Simulation summary

At the HSE06+D3(BJ) level, Zr2SiPTe2 (P-4m2) shows a calculated band gap of 0.0 eV.

According to rSCAN, tetragonal Ag2Ca2F2SeTe (P4mm) has a calculated band gap of 1.3 eV.

At the HISS level, orthorhombic Ga3In2P3Te3 (Pmm2) (remark: doubtful) shows a calculated band gap of 0.5 eV.

At the HSE06 level, triclinic ordered CaSi1.5Ge0.5O5 (P-1) shows a calculated band gap of 6.2 eV.